When monoclinic C14H15BrO (P21, No. 4) is calculated with r2SCAN+rVV10, the single-crystal elastic constant C44 is 4.1 GPa, the single-crystal elastic constant C55 is 2.1 GPa, the single-crystal elastic constant C66 is 3.8 GPa, the single-crystal elastic constant C15 is 0.2 GPa, the single-crystal elastic constant C25 is 0.4 GPa and the single-crystal elastic constant C35 is -0.6 GPa.

When Ca2La3Pd2 (C2/m) is calculated with DFT-r2SCAN, the single-crystal elastic constant C11 is 47.4 GPa, the single-crystal elastic constant C12 is 25.5 GPa, the single-crystal elastic constant C13 is 18.1 GPa, the single-crystal elastic constant C22 is 61.7 GPa, the single-crystal elastic constant C23 is 27.6 GPa and the single-crystal elastic constant C33 is 53.2 GPa.

We ran DFT-r2SCAN on monoclinic Ag2Mn3S6 (C2/m, No. 12) and found that its single-crystal elastic constant C44 is 4.8 GPa, its single-crystal elastic constant C55 is 19.9 GPa, its single-crystal elastic constant C66 is 38.6 GPa, its single-crystal elastic constant C15 is -14.1 GPa, its single-crystal elastic constant C25 is -0.5 GPa and its single-crystal elastic constant C35 is -21.3 GPa.

When monoclinic HfZr2Ni2Pd2As4 (Pm, No. 6) is calculated with DFT-r2SCAN, the single-crystal elastic constant C46 is 2.7 GPa.